the insertion of AlF into H3Si-PH2 was studied in MP2 (PySCF, basis: jul-cc-pV(5+d)Z), where its reaction energy equals -88.04 kJ/mol. the O adlayer formed by exposing a monolayer of Ru on Re(0001) to 300 langmuir of O2 at 600 K was studied in kinetic Monte Carlo on r2SCAN (VASP), where its oxygen coverage equals 0.73 ML.